Ga$_5$P$_3$As$_2$ in R3m, no. 160, -4.5% uniaxial strain parallel to [1$\bar{1}$00] by DFT (PBE) → electron effective mass 0.17 m_e
Ruddlesden-Popper Sr$_2$TiO$_4$, ε$_{biax}$ = +2% in the (110) plane by DFT (PBE) (remark: doubtful) → electron effective mass 0.64 m_e
Zn$_6$S$_5$Te in P3m1, no. 156 by revPBE (remark: doubtful: the gap is so narrow that the bands may be inverted) → electron effective mass 0.15 m_e
Sc$_2$GaAlO$_6$ in P$\bar{6}$m2, no. 187, -1.5% uniaxial strain parallel to [1$\bar{1}$00] by SCAN → electron effective mass 0.58 m_e
NaAsF6 in R-3 by DFT (PBE) → electron effective mass 0.76 m_e
defect chalcopyrite CdAl2S4 in I-4 by TASK → electron effective mass 0.35 m_e
La$_2$ZnTiO$_6$ in Fm$\bar{3}$m, no. 225 by DFT (PBEsol) → electron effective mass 0.59 m_e
CuTe$_2$Br in P2$_1$/c, no. 14 by r2SCAN+D4 (remark: doubtful) → electron effective mass 0.71 m_e
Sb$_2$SSeI$_2$, 2D slab, both in-plane lattice constants changed by -1.5% by PBE+D3(BJ) (remark: doubtful) → electron effective mass 0.50 m_e
Mg$_3$ZnO$_4$ in Cmmm, no. 65, ε = -2.4% along [010], all other strain components zero by WC → electron effective mass 0.30 m_e
LaBi$_2$FeO$_6$ in R3, no. 146 by DFT (PBEsol) (remark: doubtful) → electron effective mass 3.69 m_e
Zr$_3$N$_4$ in I$\bar{4}$3d, no. 220 by r2SCAN+rVV10 → electron effective mass 0.60 m_e
CsAgPb$_2$I$_6$ in P4/mmm, no. 123 by mBJ (remark: doubtful) → electron effective mass 0.32 m_e
NaNbSe2 in P63/mmc, -1.2% biaxial strain in the (0001) plane by DFT-LDA → electron effective mass 0.46 m_e
WMoS$_4$ in P$\bar{6}$m2, no. 187, ε$_{biax}$ = +1.5% in the (0001) plane by GFN1-xTB (tight binding) (remark: doubtful: it relaxed to a cell whose proportions differ from the given one's by over 8%) → electron effective mass 0.80 m_e
wurtzite MgTe in P63mc, +0.5% biaxial strain in the (0001) plane by revPBE → electron effective mass 0.18 m_e
LaSnAlTiO6 in F-43m, -1% uniaxial strain along [111] by DFT (PBE) (remark: doubtful: the cell's symmetry or starting geometry may have kept it from a lower structure) → electron effective mass 1.45 m_e
Mo4SeTe7 in P3m1 by DFT (PBE) (remark: doubtful) → electron effective mass 0.57 m_e
triclinic Li₄H₄SeSO₁₀ in P1, #1, -0.5% uniaxial strain along [100] by DFT (PBEsol) → electron effective mass 1.12 m_e
ScCu2GaO4 in P-3m1, -3% biaxial strain in the (0001) plane by DFT (PBE) → electron effective mass 0.47 m_e
2H-WSe2 in P63/mmc by DFT-LDA → electron effective mass 0.45 m_e
Sc$_2$GaAl$_3$N$_6$ in Cm, no. 8, ε = +2% along [001], all other strain components zero by DFT (PBEsol) → electron effective mass 0.28 m_e
W2MoO9 in Cmmm by DFT (PBEsol) (remark: doubtful: the gap is so narrow that the bands may be inverted) → electron effective mass 0.22 m_e
Mg$_2$ZnO$_3$ in P$\bar{3}$m1, no. 164, ε$_{biax}$ = -1.2% in the (0001) plane by DFT (PBE) → electron effective mass 0.33 m_e